Crystal; Symmetry; System; Functional; Median of the optical transition energies [eV]
tetragonal Sr2OTe; P4/nmm; at 2 GPa; MS2; 5.950